Computed values

With transition-state theory on r2SCAN+rVV10, we obtain for the reaction O-H* + HfCl4 → O-HfCl3* + HCl (first ligand exchange) on α-quartz SiO2(10-10) with 7.6 vicinal silanols per nm² (1.31 nm² cell) (remark: this method missed its lab check on barriers; a lower path may exist) a decadic logarithm of the rate per available site in 1/s, from the gas phase over the barrier, at 1 Torr and 300 °C of 4.0, a decadic logarithm of the rate per available site in 1/s, from the gas phase over the barrier, at 1 Torr and 400 °C of 3.7, a log10[k(100 °C)/s⁻¹], starting from the adsorbed state of 4.3, a log10[k(200 °C)/s⁻¹], starting from the adsorbed state of 6.3, a log10[k(300 °C)/s⁻¹], starting from the adsorbed state of 7.6 and a log10[k(400 °C)/s⁻¹], starting from the adsorbed state of 8.5.
With HSE, we obtain for H_i in a-InGaZnO4 (quench rate 3 K/ps) (arithmetic mean of 5 sites, each with 1 In and 2 Zn adjacent to the hydroxyl group's O atom) (remark: a learned potential made the glass; not checked against measurements) a minimum one-hop energy barrier, proton to another O atom, q = +1 of 0.71 eV.
With r2SCAN+rVV10, we obtain for the clean Ru(10-10) surface after uptake of 26.2 O atoms/nm² (A = 0.92 nm² per surface cell) (remark: a rebuilt layer, which a real surface needn't reach; r2SCAN+rVV10's magnetism here may be an artefact) a nbb,broken per simulation cell of 44.
With HSE06 ΔSCF on r2SCAN+rVV10 geometries, we obtain for an O atom (in ClMoO2; bonded to Mo, and to Hf of the surface) of reacted MoO2Cl2 (split into ClMoO2 (on Hf and O) and Cl (on Hf)) on bare m-HfO2(001) surface (0.95 nm⁻² coverage) (remark: not checked against measurements; the surface is metastable, as it has a lower form; other products may be lower) an O 1s core-level shift (CLS) from the line of O bound to Mo in gas-phase MoO2Cl2 of -2.17 eV.
With r2SCAN molecular dynamics, we obtain for the recoil ejection of Cl from the surface of Si(100)-(2×1), with one H on each dimer atom, then modified (added HCl: 0.8 per nm²) (kick along the outward normal to the Cl atom, which has 1 Cl-Si bond to the surface and is outermost, 1.18 nm² cell at 0 K, one trajectory after a recoil of 5.014 eV) a highest force resisting the escape of Cl from the surface of 2.51 eV/Å, a chlorine height increase Δh at peak force of 0.60 Å, an exit angle relative to the surface normal as the chlorine breaks free of 19 deg, an in-plane kinetic energy of Cl on leaving the surface of 0.07 eV, a substrate kinetic energy as the chlorine atom escapes from the surface of 0.29 eV and a maximum displacement magnitude among slab atoms when the Cl recoil has just cleared the surface of 0.29 Å.